Simulation summary

At the DFT-PBEsol level, CuCo (space group P-3m1, no. 164) (same cell size and shape as RhCo) shows a density of states within about 0.4 eV of the Fermi energy of 0.750 states/eV per atom and a maximum local spin moment of 1.718 μB.
At the DFT-PBEsol level, epsilon-TaN (space group P-62m, no. 189) (+2% isotropic strain within the (0001) plane) (remark: doubtful) shows a density of states within about 0.2 eV of the Fermi energy of 0.101 states/eV per atom.
At the PET-OMat-S (machine-learned potential) level, Ti3GaN4 (space group Pm-3m, no. 221) shows a wavenumber of the lowest-lying optical phonon at the Brillouin zone centre (negative if imaginary) of 142.3 cm⁻¹.
According to SCAN, CoAg (space group P4/mmm, no. 123) (same cell size and shape as CoPt) has a density of states within about 0.2 eV of the Fermi energy of 0.397 states/eV per atom, an electron spin polarization in an energy window around E_F of -42.51 % and a maximum local spin moment of 1.954 μB.
At the PBE+D3(BJ) level, BSCCO-2212 (Bi2Sr2CaCu2O8) (space group I4/mmm, no. 139) (remark: doubtful) shows a density of states within about 0.4 eV of the Fermi energy of 0.165 states/eV per atom.
At the GFN1-xTB (tight binding) level, Co3NiSi8 (space group Pm-3m) (+2.4% uniaxial strain along [001], other dimensions held) shows a strain-induced change in total energy of 3.661 meV atom⁻¹ and a σ_uniaxial (tensile > 0) of 3.272 GPa.
At the DFT-PBE level, BaMn2Bi2 (space group I4/mmm, no. 139) (+3.6% isotropic strain within the (100) plane) (remark: doubtful: the gap is so narrow that the bands may be crossed or inverted) shows a calculated VBM–CBM gap of 0.10 eV.
At the DFT (LDA) level, Ge9Si (space group R3m, no. 160) shows a lattice parameter a of 3.965 Å, a lattice parameter c of 48.52 Å, a calculated density of 5.140 g cm⁻³, an average distance from each atom to its closest neighbor of 2.420 Å, a shortest bond length from Ge to its first coordination sphere of 2.387 Å and a longest Ge–X distance (X = first-shell neighbor) of 2.443 Å.
According to DFT-PBE, LiAg3O2 (space group Ibam, no. 72) (+1% isotropic strain within the (001) plane) has a calculated lowest direct band-gap energy E_dir of 0.731 eV.
At the PET-OMAD-S (machine-learned potential) level, InGaN2 (space group P3m1, no. 156) (+1% strain applied along the [0001] axis) shows a strain-induced change in total energy of 1.067 meV atom⁻¹ and a σ_uniaxial (tensile > 0) of 2.566 GPa.
According to PET-OMat-S (machine-learned potential), K2IBr (space group P4/mmm, no. 123) (remark: without LO-TO splitting) has a highest optical phonon frequency at Γ of 120 cm⁻¹.
According to PBEsol+D3, Ga2Al2N3As (space group Pm, no. 6) has a density of states within about 0.2 eV of the Fermi energy of 0.054 states/eV per atom.
At the PET-MAD-S 1.6 (machine-learned potential) level, Ge4SSeTe2 (space group Pmm2, no. 25) shows a heat of formation of -0.07 eV per atom.
According to mBJ, ScGa2In3N6 (space group C2/m) (+2% uniaxial strain along [001]) has an electron effective mass m* of 0.19 mₑ.
At the DFT-PBE level, PbBaZr2O6 (space group P4/mmm, no. 123) shows a mean atomic volume of 15.0 Å³ per atom.
At the HSE06@PBE level, InGaAl2O6 (space group R3) shows a calculated VBM–CBM gap of 4.91 eV.
At the DFT-PBEsol level, SrBiSbO6 (space group P312, no. 149) (at 5 GPa) shows a volume change of -5.462 %.
At the rigid-ion Morse (force field) level, MgZnO2 (space group Cmmm, no. 65) (-0.8% isotropic strain within the (001) plane) shows a strain-induced change in total energy of 0.450 meV atom⁻¹ and a ⟨σ_∥⟩ (tension positive) of -0.702 GPa.
At the vdW-DF-cx level, CsAgF3 (space group I4/mcm) (+0.8% biaxial strain in the (001) plane) shows a density of states within about 0.2 eV of the Fermi energy of 0.260 states/eV per atom, a strain-induced change in total energy of 0.243 meV atom⁻¹ and a ⟨σ_∥⟩ (tension positive) of 0.527 GPa.
At the DFT-PBE level, NbVW2Ge4Si4 (space group Pmmm, no. 47) shows a lattice parameter a of 4.641 Å, a length of lattice vector b of 4.652 Å, a lattice parameter c of 8.136 Å, a calculated density of 8.645 g cm⁻³, an average distance from each atom to its closest neighbor of 2.649 Å and a shortest bond length from W to its first coordination sphere of 2.652 Å.
According to HSE03, α-InI3O9 has a calculated VBM–CBM gap of 4.28 eV.
At the MACE-MPA-0 (machine-learned potential) level, K2CaTiO4 (space group Pmm2, no. 25) shows a wavenumber of the lowest-lying optical phonon at the Brillouin zone centre (negative if imaginary) of -436.5 cm⁻¹.
At the DFT-PBE level, Hf3TaNb2C6 (space group P-3m1, no. 164) shows a heat of formation of -0.84 eV per atom.
At the DFT-PBE level, Co2PI (space group P-6m2, no. 187) shows a mean atomic volume of 16.0 Å³ per atom.
According to DFT-PBE, an atomically thin sheet of Pt2S3Se has a calculated VBM–CBM gap of 1.51 eV.
According to DFT-PBEsol, ScTa3Fe8 (space group P3m1) (no spin) has a density of states within about 0.4 eV of the Fermi energy of 1.450 states/eV per atom.
According to PBE+D3(BJ), hexagonal La2O3 (space group P-3m1, no. 164) (-1% isotropic strain within the (0001) plane) (remark: doubtful) has an electron effective mass m* of 1.46 mₑ.
At the DFT-r2SCAN level, CsCl-type LiAg (remark: doubtful) shows an average v_F of 10.57 10⁵ m/s.
According to DFT-PBE, NiGe (space group Pnma, no. 62) (same cell size and shape as RhGe) has a density of states within about 0.4 eV of the Fermi energy of 0.442 states/eV per atom.
According to vdW-DF, Re2Ag (space group Cmmm, no. 65) has a density of states within about 0.2 eV of the Fermi energy of 0.886 states/eV per atom.
According to PBE+D3(BJ), CaMg3H8 (space group Immm, no. 71) (at 1.5 GPa) has a hole effective mass (harmonic mean over directions) of 0.803 mₑ.
At the PBE+D4 level, Ag2Cd (space group I4/mmm, no. 139) shows a mean atomic volume of 18.0 Å³ per atom.